{"formula": "gaseous Hf(EtCp)(NMe2)3", "case": "name: tris(dimethylamido)(ethylcyclopentadienyl)hafnium", "xc": "ωB97M-V without VV10//ωB97X-D3(BJ)", "permanent electric dipole moment [D]": 0.72}
{"formula": "YB6", "sg": "Pm-3m", "case": "r2SCAN structure", "xc": "LAK", "Sharvin conductance per unit area through the (001) plane [×10¹⁵ S/m²]": 0.505, "Sharvin conductance per unit area through the (110) plane [×10¹⁵ S/m²]": 0.467, "Sharvin conductance per unit area through the (111) plane [×10¹⁵ S/m²]": 0.476}
{"formula": "amorphous In-Ga-Zn-O (In:Ga:Zn = 1:3:6)", "case": "O atom (of a hydroxyl; neighbours Zn at 1.97 Å (which has 4 O), In at 2.15 Å (5 O); H at 0.970 Å; 0.97 Å from the defect) at interstitial H (charge +1; as a hydroxyl; nearest metals Zn at 2.5 Å, In at 2.5 Å, Zn at 2.8 Å, In at 2.8 Å and Zn at 2.8 Å), broadening of 1 eV, energy axis shifted so the ZnO peak matches experiment", "xc": "r²SCAN with half a core hole", "remark": "such values missed their lab check; a learned potential made the glass", "photon energy at which the O K-edge absorption cross section first reaches 0.25 Mb [eV]": 533.50, "intensity-weighted mean energy of the O K-edge absorption (528–548 eV) [eV]": 539.87, "location of the 1st of 2 maxima in the O K-edge absorption cross-section [eV]": 534.8, "E_peak (O K-edge XAS, 2nd of 2 peaks) [eV]": 538.7}
{"formula": "clean copper (111) surface", "case": "HfCl4 adsorbed on a full inhibitor layer of HCOOH (bound by HCOOH → CHO2* + ½ H2; 6.7 per nm²), less one molecule per cell,, in-plane cell area 1.48 nm²", "xc": "optB88-vdW//r²SCAN+rVV10", "remark": "not checked against measurements", "non-dissociative adsorption energy (negative if bound) [eV]": -2.09}